Task: estimate the HSE06 with spin–orbit coupling result for holes in CrO3 in Ama2.
Answer: thermoelectric power (TEP) at room temperature with doping of 1e+18 per cubic centimetre 734 μV K⁻¹, thermoelectric power (TEP) at room temperature with doping of 1e+19 per cubic centimetre 536 μV K⁻¹, thermoelectric power (TEP) at room temperature with doping of 1e+20 per cubic centimetre 338 μV K⁻¹ and thermoelectric power (TEP) at room temperature with doping of 1e+21 per cubic centimetre 149 μV K⁻¹

Task: estimate the r²SCAN with spin–orbit coupling result for electrons as charge carriers in benitoite-type KCaP$_{3}$O$_{9}$.
Answer: thermoelectric power (TEP) at 900 K with doping of 1e+18 per cubic centimetre -559 μV K⁻¹, thermoelectric power (TEP) at 900 K with doping of 1e+19 per cubic centimetre -362 μV K⁻¹ and thermoelectric power (TEP) at 900 K with doping of 1e+20 per cubic centimetre -178 μV K⁻¹